DFT results

CaO5PbSTi2 (Amm2, no. 38) | PBE+U (remark: doubtful: the cell and its end members may not have kept one structure) | energy relative to the composition-weighted average of Pb2Ti2O5S and Ca2Ti2O5S in their Amm2 forms 16.26 meV/atom